Calculated properties

The (100) surface of Li5CuO4 (space group P-1) (9.9 Å film) was studied in DFT-r2SCAN, where its electron affinity equals 3.06 eV. RuCo₃Cu (space group R3m) was studied in DFT-PBEsol, where its volume equals 11.4 Å³ per atom. Within PET-OMat-S (machine-learned potential), PdAu₂Sn₂(001) (space group C2/c) (film 6.6 angstroms in thickness) is found to have a surface energy of 0.54 J/m². RbK₂TiCl₆ (space group R3̄) was studied in DFT-PBEsol, where its bulk modulus equals 17 GPa.